Simulation summary

the aqueous cleavage of the Si-O bond of Si(CH3)2(OH)-OSiH3 (a cluster model of a low-k organosilicate) by HF with H3O⁺, 3 further explicit waters, etchant at 1 mol/L, its parts already together, direct path with no adduct by ωB97M-V/SMD//B3LYP-D4 (remark: this method missed its lab check) => ΔG of the reactant complex vs. separated reactants (25 °C) 23.5 kJ mol⁻¹, Gibbs free energy of the transition state (Si–F formation, Si–O cleavage, 3 H transfers) relative to the separated reactants at 25 °C 80.2 kJ mol⁻¹, product-complex free energy at 25 °C, referenced to the free reactants 10.0 kJ mol⁻¹
the aqueous cleavage of the Si-O bond of Si(OSiH3)F2-OSiH3 (a cluster model of SiO2) by water, 3 further explicit waters, in pure water, associative path by PBE0-D3(BJ)/SMD//B3LYP-D4 (remark: this method missed its lab check) => ΔG of the reactant complex vs. separated reactants (25 °C) 27.3 kJ mol⁻¹, free energy of the Si–O bond-forming transition state TS1 relative to the isolated reactants at 25 °C 44.6 kJ mol⁻¹, Gibbs free energy of the first intermediate (adduct) relative to the separated reactants at 25 °C 28.8 kJ mol⁻¹, G(INT2, adduct) − G(separated reactants) at 25 °C 35.7 kJ mol⁻¹, Gibbs free energy of TS3 (H transfer) relative to the separated reactants at 25 °C 39.7 kJ mol⁻¹, free energy of adduct intermediate IM3 with respect to the isolated reactants at 25 °C 41.2 kJ mol⁻¹
the aqueous cleavage of the Si-N bond of Si(OH)3-NHCH3 (a cluster model of SiCN) by H3PO4, 3 further explicit waters, etchant at 1 mol/L, associative path by ωB97M-V/C-PCM//B3LYP-D4 (remark: this method missed its lab check) => ΔG of the reactant complex vs. separated reactants (25 °C) -20.6 kJ mol⁻¹, free energy of the Si–O bond-forming transition state TS1 relative to the isolated reactants at 25 °C -8.7 kJ mol⁻¹, Gibbs energy of the addition intermediate at 25 °C measured from the isolated reactants -40.9 kJ mol⁻¹, Gibbs free energy of TS2 (Si–N bond cleavage with H transfer) relative to the separated reactants at 25 °C -18.0 kJ mol⁻¹, product-complex free energy at 25 °C, referenced to the free reactants -82.5 kJ mol⁻¹
H2F3⁻-induced splitting of Si(OSiH3)F2-OSiH3 (SiO2 model cluster) at its Si–O bond under aqueous conditions, 3 added explicit waters, c(etchant) = 1 mol/L, along the associative path by r2SCAN-D4/SMD//B3LYP-D4 (remark: this method missed its lab check) => ΔG of the reactant complex vs. separated reactants (25 °C) 16.0 kJ mol⁻¹, first transition-state free energy with respect to infinitely separated reactants (silicon–fluorine bond formation and hydrogen transfer, 25 °C) 25.3 kJ mol⁻¹, Gibbs free energy of the first intermediate (adduct) relative to the separated reactants at 25 °C -2.0 kJ mol⁻¹, free energy of the second transition state (Si-F bond formation with 2 hydrogen transfers) with respect to the isolated reactants at 25 °C 19.1 kJ mol⁻¹, G(INT2, adduct) − G(separated reactants) at 25 °C -10.6 kJ mol⁻¹, free energy of adduct intermediate IM3 with respect to the isolated reactants at 25 °C -9.6 kJ mol⁻¹
aqueous cleavage of the Ge-H bond of GeH(GeH3)2-H (a cluster model of germanium) by HF with acetic acid, 3 additional explicit water molecules, 1 M preassociated etchant, direct pathway without adduct formation by PBE0-D3(BJ)/SMD//B3LYP-D4 (remark: this method missed its lab check) => ΔG of the reactant complex vs. separated reactants (25 °C) 20.0 kJ mol⁻¹, relative Gibbs free energy of the TS for Ge–F formation, Ge–H cleavage and 5 H transfers at 25 °C (separated reactants = 0) 130.2 kJ mol⁻¹, product-complex free energy at 25 °C, referenced to the free reactants 31.0 kJ mol⁻¹
the aqueous oxidation of the Si-Si bond of SiH2(SiH3)-SiH3 (a cluster model of silicon) by H2O2 with HF, 3 further explicit waters, etchant at 1 mol/L, its parts already together, one-step oxidation by PBE0-D3(BJ)/SMD//B3LYP-D4 (remark: this method missed its lab check) => ΔG of the reactant complex vs. separated reactants (25 °C) 26.5 kJ mol⁻¹, Gibbs energy of the transition state relative to the separated reactants (2 Si-O bonds form, Si-Si breaks, O-O breaks and 2 H transfers, 25 °C) 114.5 kJ/mol, product-complex free energy at 25 °C, referenced to the free reactants -446.1 kJ mol⁻¹
breaking of the Hf-O bond by HF(aq) in hafnium silicate modeled as the cluster Hf(OH)3-OSi(OH)3, 3 additional explicit H₂O, etchant at 1 mol L⁻¹, path starting with binding of the new group at the metal center by LC-ωPBE-D3(BJ)/SMD//B3LYP-D4 (remark: this method missed its lab check; includes the metal's uptake of water; the metal may hold too few waters; forms with a further bridge, which can be much lower, were left out) => ΔG of the reactant complex vs. separated reactants (25 °C) -57.4 kJ mol⁻¹, free energy of the Hf–F bond-forming transition state TS1 relative to the isolated reactants at 25 °C -0.9 kJ mol⁻¹, Gibbs free energy of the first intermediate (bond intact, new non-water ligand on the metal) relative to the separated reactants at 25 °C -82.3 kJ mol⁻¹, ΔG‡ of TS2 (2 H transfers) measured from the separated reactants at 25 °C -49.7 kJ mol⁻¹, Gibbs free energy of the second intermediate (bond intact, new non-water ligand on the metal) relative to the separated reactants at 25 °C -50.5 kJ mol⁻¹, ΔG(separated reactants → Hf-O cleavage TS3) at 25 °C -21.5 kJ mol⁻¹
the aqueous cleavage of the Si-N bond of Si(OH)3-N(SiH3)2 (a cluster model of silicon nitride) by acid hydrolysis with H3O⁺, 3 further explicit waters, etchant at 1 mol/L, associative path by ωB97M-V/SMD//B3LYP-D4 (remark: this method missed its lab check) => ΔG of the reactant complex vs. separated reactants (25 °C) 30.8 kJ mol⁻¹, free energy of the Si–O bond-forming transition state TS1 relative to the isolated reactants at 25 °C 67.5 kJ mol⁻¹, Gibbs energy of the addition intermediate at 25 °C measured from the isolated reactants 52.4 kJ mol⁻¹, Gibbs free energy of TS2 (Si–N bond cleavage with H transfer) relative to the separated reactants at 25 °C 57.2 kJ mol⁻¹, product-complex free energy at 25 °C, referenced to the free reactants 3.5 kJ mol⁻¹